Simulation summary

Q: What does HSE03 give for a slab cut parallel to the (110) plane of Ba2MgAu (about 8 Å thick, orientation given in the ordered crystal's axes, with silver in place of the outermost gold)?
A: The DOS near EF (about ±0.2 eV) is 1.033 states/eV per atom.

Q: What does DFT (PBEsol) give for the (010) surface of HfTiNiSi3 (Amm2) (5.6 Å film)?
A: The γ_surf is 2.10 J/m².

Q: What does MACE-MPA-0 (machine-learned potential) give for ScZrIn (I4mm, No. 107) (remark: doubtful: it relaxed to a cell whose proportions differ from the given one's by over 8%)?
A: The GH is 39.73 GPa, the VRH Young's modulus is 102.0 GPa, the stiffness matrix element C11 is 138.6 GPa, the stiffness matrix element C12 is 25.18 GPa, the stiffness matrix element C13 is 69.99 GPa and the stiffness matrix element C33 is 97.78 GPa.

Task: estimate the PBEsol+SOC result for SnAu (Pm-3m).
Answer: calculated Eg 0.00 eV
Experimentally, SnAu (B8_1, P63/mmc) has a band gap of 0 eV (a metal, no gap).

Q: What does DFT (PBEsol) give for a neutral U interstitial in UCd2O5 (C2/c) (32-atom cell) (remark: doubtful)?
A: The largest local spin magnetic moment μ_spin is 1.178 Bohr magnetons.

Task: estimate the EAM (force field) result for TaTi3Co12 (Immm, No. 71).
Answer: average volume per atom 12.6 Å³/atom

Q: What does hybrid DFT (HSE06) give for Sc5Ru4Au (P4/mmm, No. 123) (remark: doubtful: it includes the strain energy of another functional's geometry)?
A: The ΔEf is -0.80 eV atom⁻¹.

Q: What does SevenNet-l3i5 (machine-learned potential) give for a (110) slab of YRhPdZn (F-43m, No. 216) (9.1 Å thick)?
A: The γ_surf is 0.74 J/m².

Task: estimate the MS0 result for a neutral vacancy on the vanadium sublattice (v_{V}) (8-fold site) in V3Au2 (I4/mmm, No. 139) (simulation box of 25 atoms).
Answer: DOS near EF (about ±0.4 eV) 0.813 states/eV per atom

Q: What does DFT (r2SCAN) give for Ti3MoC4 (R-3m)?
A: The cell length a is 3.057 Å and the c lattice constant is 30.12 Å.

Q: What does DFT (PBEsol) give for a (11-20) slab of AuSnBi (P3m1, No. 156) (6.3 Å thick)?
A: The γ_surf is 0.63 J/m².

Task: estimate the TM result for a (110) slab of PdAl4Si (I41/amd, No. 141) (10.5 Å thick) (remark: doubtful).
Answer: DOS near EF (about ±0.2 eV) 0.352 states/eV per atom